zinc blende ZnTe (-1.5% (001) biaxial strain, out-of-plane dimension fixed) was studied in HSE, where its calculated minimum direct energy gap equals 2.390 eV. In experiments on unstrained ZnTe (F-43m), the band gap is 2.2 eV (approximate). Ca2BaSeO6 (space group R-3) was studied in HSE, where its calculated minimum direct energy gap equals 4.978 eV.